trigonal HfSnS₄ [P3̄m1, trigonal]; GW (G0W0@LDA); theoretical E_gap 1.84 eV